[ωB97M-V without VV10//ωB97X-D3(BJ)] gaseous PdBr, name: palladium monobromide (remark: not checked against measurements): mean static electronic polarizability = 7.59 Å³
[r²SCAN+rVV10] unsupported (101) nanosheet comprising 5 cationic layers of t-HfO₂ (P42/nmc), indexed on a 3.6 × 3.6 × 5.2 Å cell, with 3 H2O taken up on each face per 45 Å² cell (remark: not checked against measurements; it may have no barrier to the lower form; only metastable): energy relative to the bulk monoclinic (P21/c) phase and free H2O at 0 K = 136.6 meV per cation, energy above the lowest structure found for this film = 24 meV per cation
[binary-encounter-Bethe (BEB) theory on Hartree-Fock orbitals with an ωB97M-V threshold] gaseous SiH3SiH, name: silylsilylene (remark: not checked against measurements): total electron-impact ionization cross section at 10 eV = 0.366 Å², total electron-impact ionization cross section at 12 eV = 1.06 Å², total electron-impact ionization cross section at 15 eV = 2.54 Å², total electron-impact ionization cross section at 20 eV = 4.83 Å², total electron-impact ionization cross section at 30 eV = 7.63 Å², total electron-impact ionization cross section at 50 eV = 9.03 Å²
[ωB97M-V//ωB97X-D3(BJ)] gas-phase electron-impact dissociative ionization CoHCl + e⁻ → Cl⁺ + CoH + 2e⁻ (remark: not checked against measurements): thermochemical threshold energy at 0 K = 16.91 eV
[PBEsol on rescaled r²SCAN geometries (VASP)] Si (space group #227), interstitial Cu at the extrinsic stacking fault on (111), charge +1 (remark: not checked against measurements; the reference site may not be converged): segregation energy (on the lowest site in or beside the fault, negative if bound) = -0.051 eV
[optB88-vdW//rev-vdW-DF2] decomposition of surface-bound CH₃C(CH)NC(CH₃)(O)O to surface-bound CH₃C(CH)NC(CH₃)O and oxygen adatom on Cu(111) (remark: the same calculation in rev-vdW-DF2 missed its lab check): activation barrier from the adsorbed reactant = 0.17 eV
[transition-state theory on HSE06-D3(BJ)//r²SCAN+rVV10] a-SiO₂ (4.1 OH/nm²), etch step (*O)2SiF2 + CF4(g) → (*O)SiF3 + *OCF3 (CF4 breaking the Si-O back bond; once the site has reacted with 1 HF), at the Si that starts bonded to F at 1.57, F at 1.58, O at 1.60 and O at 1.61 Å, whose 1.61 Å bond breaks, 1.45 nm² cell (remark: r2SCAN+rVV10 missed its lab check on barriers; one patch of a glass that a learned potential made; one site of one small amorphous model; the surface is metastable, as it has a lower form): log10 of the rate of crossing the barrier in s⁻¹ (from the gas at 1 Torr, per free site, 25 °C) = -49.5, log10 of the rate of crossing the barrier in s⁻¹ (from the gas at 1 Torr, per free site, 250 °C) = -27.5, log10 of the rate of crossing the barrier in s⁻¹ (from the gas at 1 Torr, per free site, 600 °C) = -15.7, log10 of the rate constant of crossing the barrier in s⁻¹ (from the adsorbed state, 25 °C) = -41.8, log10 of the rate constant of crossing the barrier in s⁻¹ (from the adsorbed state, 250 °C) = -18.8
[r²SCAN with half a core hole] amorphous-phase InGaZnO₄, O atom (neighbours Ga at 1.85 Å (which has 4 O), In at 2.10 Å (5 O), In at 2.14 Å (5 O)), defect-free, quenched sample 4, 1 eV broadening, energy scale calibrated to ZnO's measured peak (remark: such values missed their lab check; a learned potential made the glass): onset of the O K-edge absorption (where the cross-section reaches 0.25 Mb) = 532.02 eV, centroid of the O K-edge absorption (over 528 to 548 eV) = 538.50 eV, peak energy of the O K-edge absorption (the only peak) = 536.0 eV